First-principles data

[transition-state theory on HSE06-D3(BJ)//r2SCAN+rVV10] OH-terminated amorphous SiO2 (4.1 OH nm⁻²), reaction [C5H13O2Si]* + Ru(dmbd)(CO)3 → [C5H13O2Si]Ru(dmbd)(CO)2* + CO (Ru(dmbd)(CO)3 = tricarbonyl(2,3-dimethylbutadiene)ruthenium) at a full inhibitor layer of trimethoxy(propyl)silane (bound by Si(nPr)(OMe)3 + H* → SiC5H13O2* + CH4O; 2.8 per nm²), less one molecule per cell,, 1.45 nm² supercell, gas pressure 10 Pa (remark: not checked against measurements; an unconfirmed saddle; one patch of a glass that a learned potential made; the slab has a lower form; with estimated vibrations): log10(net TOF / s⁻¹) at 150 °C, without competing reactions = -19.3, log10(net TOF / s⁻¹) at 250 °C, without competing reactions = -16.3, log10(net TOF / s⁻¹) at 350 °C, without competing reactions = -14.2
[transition-state theory on ωB97M-V//r2SCAN+rVV10] OH-terminated amorphous Al2O3 (7.2 OH nm⁻²), reaction [CHO2]* + Mo(CO)6 → [CHO2]Mo(CO)5* + CO at a full inhibitor layer of HCOOH (bound by HCOOH + OH* → CHO2* + H2O; 4.5 per nm²), less one molecule per cell,, 1.11 nm² supercell, gas pressure 10 Pa (remark: not checked against measurements; an unconfirmed saddle; one patch of a glass that a learned potential made; the slab has a lower form; with estimated vibrations): log10(net TOF / s⁻¹) at 150 °C, without competing reactions = -8.7, log10(net TOF / s⁻¹) at 250 °C, without competing reactions = -7.1, log10(net TOF / s⁻¹) at 350 °C, without competing reactions = -5.9
[transition-state theory on optB88-vdW//r2SCAN+rVV10] a-Si3N4 with an areal density of 4.3 per nm² for NH2 and 4.3 per nm² for NH, reaction C5H9O2* + H2O → tBuCOOH + OH* at a full inhibitor layer of pivalic acid (bound by tBuCOOH + NH2* → C5H9O2* + NH3; 3.4 per nm²), 1.16 nm² supercell, gas pressure 10 Pa (remark: r2SCAN+rVV10 missed its lab check on layers' densities and losses; a higher saddle may lie on the way; its edge-sharing tetrahedra may be unusually reactive; one patch of a glass that a learned potential made; the loss may only thin the layer; the slab has a lower form): log10(net TOF / s⁻¹) at 150 °C, without competing reactions = -7.9, log10(net TOF / s⁻¹) at 250 °C, without competing reactions = -6.5, log10(net TOF / s⁻¹) at 350 °C, without competing reactions = -5.5, log10(net TOF / s⁻¹) at 450 °C, without competing reactions = -4.8
[transition-state theory on optB88-vdW//r2SCAN+rVV10] bare Ru(0001) slab, reaction Ru(tmm)(CO)3 → Ru(tmm)(CO)2* + CO* (Ru(tmm)(CO)3 = tricarbonyl(trimethylenemethane)ruthenium) at a full inhibitor layer of benzenethiol (bound by PhSH → C6H5* + S* + ½ H2; 1.9 per nm²), less one molecule per cell,, 1.57 nm² supercell, gas pressure 10 Pa (remark: not checked against measurements; from a constrained structure, not a true saddle; the product can fall back, so it assumes a further step that takes 1 s; with estimated vibrations): log10(net TOF / s⁻¹) at 150 °C, without competing reactions = 2.8, log10(net TOF / s⁻¹) at 250 °C, without competing reactions = 2.3, log10(net TOF / s⁻¹) at 350 °C, without competing reactions = 1.9